{"compound": "Ti3W", "space_group": "P21/m, No. 11", "method": "r2SCAN", "net magnetization [Bohr magnetons per atom]": 0.00}
{"compound": "BaRuF5", "space_group": "P212121, No. 19", "method": "r2SCAN", "volume [Å^3/atom]": 14.3}